Mn3Fe3Ni4 intermetallic in P4/mmm, no. 123, (110) face, 3.5 Å thick / HISS (remark: doubtful) / work function Φ 4.08 eV